DFT results

Compound  System  Method  Remark  Result
ruthenium–bismuth neutral-atom pair in isolation  lowest electronic state found, relative to the separated-atom limit  scalar-relativistic ωB97M-V  not checked against measurements  interaction energy at a separation of 0.4 Å 8185.5 eV; interaction energy at a separation of 0.45 Å 5723.5 eV; interaction energy at a separation of 0.5 Å 4127.6 eV; interaction energy at a separation of 0.6 Å 2303.7 eV; interaction energy at a separation of 0.7 Å 1337.8 eV; interaction energy at a separation of 0.8 Å 793.9 eV
xenon–iridium neutral-atom pair in isolation  lowest electronic state found, relative to the separated-atom limit  scalar-relativistic Hartree-Fock  not checked against measurements  interaction energy at a separation of 0.4 Å 8814.4 eV; interaction energy at a separation of 0.45 Å 6138.7 eV; interaction energy at a separation of 0.5 Å 4432.8 eV; interaction energy at a separation of 0.6 Å 2480.7 eV; interaction energy at a separation of 0.7 Å 1441.0 eV; interaction energy at a separation of 0.8 Å 862.8 eV
cadmium–platinum neutral-atom pair in isolation  lowest electronic state found, relative to the separated-atom limit  scalar-relativistic Hartree-Fock  not checked against measurements  interaction energy at a separation of 0.4 Å 8275.3 eV; interaction energy at a separation of 0.45 Å 5747.6 eV; interaction energy at a separation of 0.5 Å 4119.2 eV; interaction energy at a separation of 0.6 Å 2269.7 eV; interaction energy at a separation of 0.7 Å 1304.7 eV; interaction energy at a separation of 0.8 Å 766.3 eV
beryllium–copper neutral-atom pair in isolation  lowest electronic state found, relative to the separated-atom limit  scalar-relativistic r2SCAN  not checked against measurements  interaction energy at a separation of 1.4 Å 1.581 eV; interaction energy at a separation of 1.5 Å 0.209 eV; interaction energy at a separation of 1.6 Å -0.706 eV; interaction energy at a separation of 1.8 Å -1.638 eV
lithium–nickel neutral-atom pair in isolation  lowest electronic state found, relative to the separated-atom limit  scalar-relativistic MP2  not checked against measurements  interaction energy at a separation of 0.7 Å 58.45 eV; interaction energy at a separation of 0.8 Å 32.87 eV; interaction energy at a separation of 0.9 Å 19.33 eV; interaction energy at a separation of 1.4 Å 1.651 eV; interaction energy at a separation of 1.5 Å 0.555 eV; interaction energy at a separation of 1.6 Å -0.238 eV
nickel–tellurium neutral-atom pair in isolation  lowest electronic state found, relative to the separated-atom limit  scalar-relativistic ωB97M-V  not checked against measurements  interaction energy at a separation of 0.3 Å 8983.1 eV; interaction energy at a separation of 0.35 Å 6040.6 eV; interaction energy at a separation of 0.4 Å 4233.1 eV; interaction energy at a separation of 0.45 Å 3028.4 eV; interaction energy at a separation of 0.5 Å 2157.4 eV; interaction energy at a separation of 0.6 Å 1156.1 eV
rubidium–hafnium neutral-atom pair in isolation  lowest electronic state found, relative to the separated-atom limit  scalar-relativistic PBE0  not checked against measurements; lacks spin-orbit coupling, which matters here  interaction energy at a separation of 1.8 Å 10.30 eV; interaction energy at a separation of 2 Å 5.018 eV; interaction energy at a separation of 2.2 Å 2.500 eV; interaction energy at a separation of 2.4 Å 1.240 eV; interaction energy at a separation of 2.6 Å 0.551 eV; interaction energy at a separation of 2.8 Å 0.157 eV
magnesium–bromine neutral-atom pair in isolation  lowest electronic state found, relative to the separated-atom limit  scalar-relativistic ωB97M-V  not checked against measurements  interaction energy at a separation of 2 Å -1.602 eV; interaction energy at a separation of 2.2 Å -2.437 eV
helium–scandium neutral-atom pair in isolation  lowest electronic state found, relative to the separated-atom limit  scalar-relativistic Hartree-Fock  not checked against measurements  interaction energy at a separation of 0.05 Å 8564.8 eV; interaction energy at a separation of 0.07 Å 5460.6 eV; interaction energy at a separation of 0.1 Å 3254.4 eV; interaction energy at a separation of 0.125 Å 2304.8 eV; interaction energy at a separation of 0.15 Å 1720.9 eV; interaction energy at a separation of 0.2 Å 1060.7 eV
phosphorus–cadmium neutral-atom pair in isolation  lowest electronic state found, relative to the separated-atom limit  scalar-relativistic MP2  not checked against measurements  interaction energy at a separation of 1.3 Å 30.10 eV; interaction energy at a separation of 1.4 Å 20.09 eV; interaction energy at a separation of 1.5 Å 13.22 eV; interaction energy at a separation of 1.6 Å 8.639 eV; interaction energy at a separation of 1.8 Å 3.557 eV; interaction energy at a separation of 2 Å 1.344 eV
an isolated pair of neutral S and Se atoms  lowest electronic state found, relative to the separate atoms  scalar-relativistic MP2  not checked against measurements  interaction energy at a separation of 0.9 Å 145.2 eV; interaction energy at a separation of 1 Å 95.88 eV; interaction energy at a separation of 1.1 Å 62.12 eV; interaction energy at a separation of 1.2 Å 38.72 eV; interaction energy at a separation of 1.3 Å 22.82 eV; interaction energy at a separation of 1.4 Å 12.27 eV
hydrogen–carbon neutral-atom pair in isolation  lowest electronic state found, relative to the separated-atom limit  scalar-relativistic CCSD(T)  not checked against measurements  interaction energy at a separation of 0.25 Å 128.9 eV; interaction energy at a separation of 0.3 Å 89.74 eV; interaction energy at a separation of 0.35 Å 63.22 eV; interaction energy at a separation of 0.4 Å 44.62 eV; interaction energy at a separation of 0.45 Å 31.32 eV; interaction energy at a separation of 0.5 Å 21.68 eV
manganese–mercury neutral-atom pair in isolation  lowest electronic state found, relative to the separated-atom limit  scalar-relativistic r2SCAN  not checked against measurements  interaction energy at a separation of 0.3 Å 10971.5 eV; interaction energy at a separation of 0.35 Å 7268.9 eV; interaction energy at a separation of 0.4 Å 4940.9 eV; interaction energy at a separation of 0.45 Å 3478.1 eV; interaction energy at a separation of 0.5 Å 2517.7 eV; interaction energy at a separation of 0.6 Å 1370.7 eV
an isolated pair of neutral S and Ba atoms  lowest electronic state found, relative to the separate atoms  scalar-relativistic Hartree-Fock  not checked against measurements  interaction energy at a separation of 0.6 Å 933.1 eV; interaction energy at a separation of 0.7 Å 566.9 eV; interaction energy at a separation of 0.8 Å 368.0 eV; interaction energy at a separation of 0.9 Å 251.3 eV; interaction energy at a separation of 1 Å 174.2 eV; interaction energy at a separation of 1.1 Å 121.1 eV
phosphorus–iron neutral-atom pair in isolation  lowest electronic state found, relative to the separated-atom limit  scalar-relativistic MP2  not checked against measurements  interaction energy at a separation of 0.5 Å 783.5 eV; interaction energy at a separation of 0.6 Å 454.1 eV; interaction energy at a separation of 0.7 Å 270.9 eV; interaction energy at a separation of 0.8 Å 156.8 eV; interaction energy at a separation of 0.9 Å 90.67 eV; interaction energy at a separation of 1 Å 52.05 eV
an isolated pair of neutral Ag and Tl atoms  lowest electronic state found, relative to the separate atoms  scalar-relativistic Hartree-Fock  not checked against measurements; lacks spin-orbit coupling, which matters here  interaction energy at a separation of 1.2 Å 140.6 eV; interaction energy at a separation of 1.3 Å 93.45 eV; interaction energy at a separation of 1.4 Å 61.72 eV; interaction energy at a separation of 1.5 Å 40.48 eV; interaction energy at a separation of 1.6 Å 26.51 eV; interaction energy at a separation of 1.8 Å 11.34 eV
phosphorus–selenium neutral-atom pair in isolation  lowest electronic state found, relative to the separated-atom limit  scalar-relativistic CCSD(T)  not checked against measurements  interaction energy at a separation of 1.6 Å 1.764 eV; interaction energy at a separation of 1.8 Å -2.432 eV; interaction energy at a separation of 2 Å -3.539 eV
an isolated pair of neutral He and Sb atoms  lowest electronic state found, relative to the separate atoms  scalar-relativistic Hartree-Fock  not checked against measurements  interaction energy at a separation of 0.35 Å 617.2 eV; interaction energy at a separation of 0.4 Å 438.7 eV; interaction energy at a separation of 0.45 Å 321.7 eV; interaction energy at a separation of 0.5 Å 242.8 eV; interaction energy at a separation of 0.6 Å 147.8 eV; interaction energy at a separation of 0.7 Å 93.90 eV
niobium–cesium neutral-atom pair in isolation  lowest electronic state found, relative to the separated-atom limit  scalar-relativistic r2SCAN  not checked against measurements  interaction energy at a separation of 0.8 Å 646.1 eV; interaction energy at a separation of 0.9 Å 415.9 eV; interaction energy at a separation of 1 Å 277.0 eV; interaction energy at a separation of 1.1 Å 187.3 eV; interaction energy at a separation of 1.2 Å 127.3 eV; interaction energy at a separation of 1.3 Å 87.49 eV
magnesium–niobium neutral-atom pair in isolation  lowest electronic state found, relative to the separated-atom limit  scalar-relativistic CCSD(T)  not checked against measurements  interaction energy at a separation of 1.5 Å 13.99 eV; interaction energy at a separation of 1.6 Å 9.874 eV; interaction energy at a separation of 1.8 Å 4.792 eV; interaction energy at a separation of 2 Å 2.095 eV; interaction energy at a separation of 2.2 Å 0.716 eV; interaction energy at a separation of 2.4 Å 0.019 eV
an isolated pair of neutral Kr and Zr atoms  lowest electronic state found, relative to the separate atoms  scalar-relativistic CCSD(T)  not checked against measurements  interaction energy at a separation of 2.6 Å 0.617 eV; interaction energy at a separation of 2.8 Å 0.374 eV; interaction energy at a separation of 3 Å 0.260 eV
carbon–strontium neutral-atom pair in isolation  lowest electronic state found, relative to the separated-atom limit  scalar-relativistic ωB97M-V  not checked against measurements  interaction energy at a separation of 1.5 Å 3.360 eV; interaction energy at a separation of 1.6 Å 1.818 eV; interaction energy at a separation of 1.8 Å 0.200 eV; interaction energy at a separation of 2 Å -0.974 eV
zinc–tungsten neutral-atom pair in isolation  lowest electronic state found, relative to the separated-atom limit  scalar-relativistic MP2  not checked against measurements  interaction energy at a separation of 0.35 Å 7798.0 eV; interaction energy at a separation of 0.8 Å 433.4 eV; interaction energy at a separation of 0.9 Å 258.6 eV
an isolated pair of neutral Ar and Hf atoms  lowest electronic state found, relative to the separate atoms  scalar-relativistic MP2  not checked against measurements; lacks spin-orbit coupling, which matters here  interaction energy at a separation of 1 Å 138.2 eV; interaction energy at a separation of 1.1 Å 92.37 eV; interaction energy at a separation of 1.2 Å 61.63 eV; interaction energy at a separation of 1.3 Å 42.03 eV; interaction energy at a separation of 1.4 Å 28.97 eV; interaction energy at a separation of 1.5 Å 20.15 eV
helium–germanium neutral-atom pair in isolation  lowest electronic state found, relative to the separated-atom limit  scalar-relativistic r2SCAN  not checked against measurements  interaction energy at a separation of 0.3 Å 537.4 eV; interaction energy at a separation of 0.35 Å 369.5 eV; interaction energy at a separation of 0.4 Å 265.8 eV; interaction energy at a separation of 0.45 Å 197.8 eV; interaction energy at a separation of 0.5 Å 150.5 eV; interaction energy at a separation of 0.6 Å 89.78 eV
arsenic–tantalum neutral-atom pair in isolation  lowest electronic state found, relative to the separated-atom limit  scalar-relativistic ωB97M-V  not checked against measurements; lacks spin-orbit coupling, which matters here  interaction energy at a separation of 1 Å 185.7 eV; interaction energy at a separation of 1.1 Å 117.9 eV; interaction energy at a separation of 1.2 Å 75.22 eV; interaction energy at a separation of 1.3 Å 48.36 eV; interaction energy at a separation of 1.4 Å 30.88 eV; interaction energy at a separation of 1.5 Å 19.10 eV
germanium–niobium neutral-atom pair in isolation  lowest electronic state found, relative to the separated-atom limit  scalar-relativistic r2SCAN  not checked against measurements  interaction energy at a separation of 0.3 Å 8339.4 eV; interaction energy at a separation of 0.35 Å 5622.7 eV; interaction energy at a separation of 0.4 Å 3888.2 eV; interaction energy at a separation of 0.45 Å 2786.0 eV; interaction energy at a separation of 0.5 Å 2061.5 eV; interaction energy at a separation of 0.6 Å 1098.3 eV
copper–palladium neutral-atom pair in isolation  lowest electronic state found, relative to the separated-atom limit  scalar-relativistic PBE0  not checked against measurements  interaction energy at a separation of 0.7 Å 589.6 eV; interaction energy at a separation of 0.8 Å 347.9 eV; interaction energy at a separation of 0.9 Å 214.2 eV; interaction energy at a separation of 1 Å 134.1 eV; interaction energy at a separation of 1.1 Å 84.18 eV; interaction energy at a separation of 1.2 Å 52.90 eV
phosphorus–indium neutral-atom pair in isolation  lowest electronic state found, relative to the separated-atom limit  scalar-relativistic PBE0  not checked against measurements  interaction energy at a separation of 1.2 Å 46.97 eV; interaction energy at a separation of 1.3 Å 30.95 eV; interaction energy at a separation of 1.4 Å 20.22 eV; interaction energy at a separation of 1.5 Å 12.90 eV; interaction energy at a separation of 1.6 Å 7.881 eV; interaction energy at a separation of 1.8 Å 2.232 eV
carbon–calcium neutral-atom pair in isolation  lowest electronic state found, relative to the separated-atom limit  scalar-relativistic ωB97M-V  not checked against measurements  interaction energy at a separation of 0.35 Å 812.7 eV; interaction energy at a separation of 0.4 Å 586.3 eV; interaction energy at a separation of 0.45 Å 438.2 eV; interaction energy at a separation of 0.5 Å 335.8 eV; interaction energy at a separation of 0.6 Å 200.8 eV; interaction energy at a separation of 0.7 Å 116.7 eV
sodium–thallium neutral-atom pair in isolation  lowest electronic state found, relative to the separated-atom limit  scalar-relativistic LDA  not checked against measurements  interaction energy at a separation of 0.25 Å 8488.4 eV; interaction energy at a separation of 0.3 Å 5452.6 eV; interaction energy at a separation of 0.35 Å 3680.6 eV; interaction energy at a separation of 0.4 Å 2579.7 eV; interaction energy at a separation of 0.45 Å 1851.9 eV; interaction energy at a separation of 0.5 Å 1350.6 eV
silver–cadmium neutral-atom pair in isolation  lowest electronic state found, relative to the separated-atom limit  scalar-relativistic Hartree-Fock  not checked against measurements  interaction energy at a separation of 0.35 Å 8740.9 eV; interaction energy at a separation of 0.4 Å 6020.9 eV; interaction energy at a separation of 0.45 Å 4343.5 eV; interaction energy at a separation of 0.5 Å 3229.7 eV; interaction energy at a separation of 0.6 Å 1848.4 eV; interaction energy at a separation of 0.7 Å 1057.2 eV